[rev-vdW-DF2] TiTaNb₂N₄ (P3m1), neutral N vacancy (VN) (next to 3 Nb and 3 Ta), 32-atom cell: mean density of states in a window of roughly ±0.4 eV centred on EF = 0.381 states/eV per atom